La2O3 (C2/m), N substituting for O (6-fold site), under -1% of biaxial strain in the (11-20) plane, 1 in 18 by PBEsol → substitution energy 5.35 eV
C40 CrSi2 (P6222), Pd substituting for Si, 1 in 18 by optB88-vdW (remark: doubtful: it includes the strain energy of another functional's geometry) → substitution energy 1.03 eV
Ga2Al2As3Sb (Cm), Si substituting for Sb (site 2 of 2), 1 in 6 by PBEsol (remark: doubtful) → substitution energy 0.35 eV
ordered In0.25Al0.75As0.75Sb0.25 (Pm, monoclinic), Be_Al (next to 4 As), 1 out of 12 by r2SCAN+D3(BJ)-ATM → substitution energy 1.29 eV
6H-BaRuO3, S_O (site 2 of 2), 1 out of 18 by PBEsol → substitution energy 2.93 eV
zirconium sulfide (ZrS2) (P63mc, hexagonal), Se_S (site 1 of 2), 1 out of 16 by HSE06+D3(BJ) → substitution energy 0.51 eV
Sn2Si9C (P3m1, trigonal), P_Si (site 6 of 9), 1 out of 27 by r2SCAN → substitution energy 0.46 eV
lithium mercury bromide (Li2HgBr4) (P-42m, tetragonal), Sb_Hg, 1 out of 4 by PET-OMat-S (machine-learned potential) → substitution energy 1.07 eV
ordered W0.5Mo0.5Se0.5Te1.5 (P3m1, trigonal), Fe_Mo (site 1 of 2), 1 out of 6 by r2SCAN (remark: doubtful: it includes the strain energy of another functional's geometry) → substitution energy 2.03 eV
Na2UTeO7 (Ama2, orthorhombic), Ca_Na (8-fold site), 1 out of 8 by PBEsol → substitution energy -2.57 eV
MoRu2Ni intermetallic (P4/mmm, tetragonal), Fe_Ru, 1 out of 16 by PBEsol → substitution energy 0.05 eV
magnesium ruthenium cobalt antimonide (Mg2RuCoSb2) (C2/c, monoclinic), Cu_Co, 1 out of 4 by r2SCAN+rVV10 (remark: doubtful: it includes the strain energy of another functional's geometry) → substitution energy 0.08 eV
W2SeTe3, Mo substituting for W (next to 2 Se and 4 Te) in a sheet, 1 in 12 by TM (remark: doubtful: it includes the strain energy of another functional's geometry) → substitution energy -0.58 eV
Sc2HfIn intermetallic (P4/mmm, tetragonal), Lu_Sc, 1 out of 16 by PBEsol → substitution energy 0.15 eV
ordered Sn0.5Ge0.125Si0.375 (Amm2, orthorhombic), Al_Ge, 1 out of 4 by HSE06 (remark: doubtful: it includes the strain energy of another functional's geometry) → substitution energy 0.68 eV
CaCu2Ga3 (P6/mmm), Pt substituting for Cu, 1 in 12 by MACE-MPA-0 (machine-learned potential) → substitution energy -1.30 eV
FeSi-type RuSi (P213, cubic), Te_Si, 1 out of 16 by SG4 → substitution energy 3.09 eV
YbNi2B2C (I4/mmm), Ge substituting for C, 1 in 5 by HSE06 → substitution energy 2.16 eV
filled β-Mn-type Mo3Pd2N, C_N, 1 out of 4 by HSE06 → substitution energy 0.89 eV
Al6As5Sb (P-4m2, tetragonal), Sn_Al (site 3 of 3), 1 out of 12 by LDA → substitution energy 1.54 eV
hexagonal PtSn, Zr_Sn, 1 out of 16 by HSE06 → substitution energy -0.81 eV
Ta3W4Mo intermetallic (P4/mmm, tetragonal), Nb_Ta (site 2 of 2), 1 out of 12 by PBEsol → substitution energy 0.13 eV
VGa2Al8 intermetallic (P-1, triclinic), Tl_Ga, 1 out of 6 by rev-vdW-DF2 (remark: doubtful: it includes the strain energy of another functional's geometry) → substitution energy 1.21 eV
HfTeH2 (R3m, rhombohedral), As_Te, 1 out of 16 by r2SCAN (remark: doubtful) → substitution energy 0.70 eV
Nb2Mn3Pt intermetallic (R-3m, rhombohedral), Ag_Pt, 1 out of 4 by SevenNet-0 (machine-learned potential) → substitution energy 2.62 eV
Ag3SbF12 (P-1), Cl substituting for F (site 2 of 6), 1 in 24 by r2SCAN → substitution energy 1.11 eV
lanthanum lead carbide (La5Pb3C) (P63/mcm, hexagonal), N_C, 1 out of 4 by PBEsol → substitution energy -2.77 eV
Sc3GaCN (P-3m1, trigonal), Cd_Ga, 1 out of 6 by r2SCAN+D3(BJ) → substitution energy 0.56 eV
hafnium niobium sulfide (Hf3NbS8) (P-3m1, trigonal), Br_S (site 3 of 4), 1 out of 24 by r2SCAN (remark: doubtful: it includes the strain energy of another functional's geometry) → substitution energy 0.42 eV
Ni3Cu (Pmm2), Au substituting for Ni (site 1 of 3), 1 in 24 by r2SCAN+rVV10 (remark: doubtful: it includes the strain energy of another functional's geometry) → substitution energy 0.37 eV
face-centered cubic Au, Rh_Au, 1 out of 27 by vdW-DF2 (remark: doubtful: it includes the strain energy of another functional's geometry) → substitution energy 0.34 eV
SrRhPF (P4/nmm, tetragonal), Ga_Rh, 1 out of 8 by LDA (remark: doubtful: it includes the strain energy of another functional's geometry) → substitution energy 1.59 eV